1. gas-phase reaction GaH2Br → GaH2 + Br: r2SCAN-D4//PBE0-D3(BJ) (remark: not checked against measurements) bond dissociation enthalpy, ΔH_298 385.9 kJ/mol
2. gas-phase reaction AlCl2(iPr-amd) → AlCl2 + iPr-amd, iPr-amd: N,N'-diisopropylacetamidinato: ωB97M(2)//PBE0-D3(BJ) (remark: not checked against measurements) bond dissociation enthalpy, ΔH_298 532.1 kJ/mol
3. the gas-phase reaction BCl2(OiPr) → BCl(OiPr) + Cl: ωB97M(2)//PBE0-D3(BJ) (remark: not checked against measurements) bond dissociation enthalpy, ΔH_298 503.5 kJ/mol
4. gas-phase reaction Zn(NMe2)(OiPr) → Zn(NMe2) + OiPr: ωB97M(2)//PBE0-D3(BJ) (remark: not checked against measurements) bond dissociation enthalpy, ΔH_298 373.3 kJ/mol
5. gas-phase reaction LaCp2(nPr) → LaCp2 + nPr: CCSD(T)//PBE0-D3(BJ) (remark: not checked against measurements; a large T1 diagnostic) bond dissociation enthalpy, ΔH_298 268.5 kJ/mol
6. the gas-phase reaction Ge(SiCl3)Cl3 → GeCl3 + SiCl3: r2SCAN-D4//PBE0-D3(BJ) bond dissociation enthalpy, ΔH_298 257.4 kJ/mol
7. gas-phase reaction SnMe3(OiPr) → SnMe2(OiPr) + Me: PBE0-D3(BJ) bond dissociation enthalpy, ΔH_298 277.9 kJ/mol, reaction entropy at a temperature of 298 K and a pressure of 1 bar 160 J/(mol K)
8. gas-phase reaction AgBr → Ag + Br: ωB97M(2)//PBE0-D3(BJ) bond dissociation enthalpy, ΔH_298 276.2 kJ/mol
9. gas-phase reaction HfH2 → HfH + H: ωB97M-V//PBE0-D3(BJ) in PySCF (remark: not checked against measurements; spin-contaminated; spin-orbit coupling is treated only roughly) bond dissociation enthalpy, ΔH_298 286.3 kJ/mol
10. gas-phase reaction Rh(C5Me5)(CO)2 → Rh(CO)2 + C5Me5: CCSD(T)//PBE0-D3(BJ) (remark: not checked against measurements) bond dissociation enthalpy, ΔH_298 392.7 kJ/mol
11. gas-phase reaction Hf(NMe2)3(OH) → Hf(NMe2)3 + OH: r2SCAN-D4//PBE0-D3(BJ) (remark: not checked against measurements) bond dissociation enthalpy, ΔH_298 537.6 kJ/mol
12. gas-phase reaction Fe(CO)4(NCMe) → Fe(CO)3(NCMe) + CO, NCMe: acetonitrile: ωB97M-V//PBE0-D3(BJ) (remark: this method missed its lab check; unsure, as CCSD(T) disagrees; a ground state's spin is unsure) bond dissociation enthalpy, ΔH_298 95.5 kJ/mol, reaction Gibbs energy, Δ$_{r}$G, at T = 298 K and p = 1 bar 38 kJ/mol, reaction Gibbs energy, Δ$_{r}$G, at T = 500 K and p = 1 bar -1 kJ/mol, reaction Gibbs energy, Δ$_{r}$G, at T = 700 K and p = 1 bar -40 kJ/mol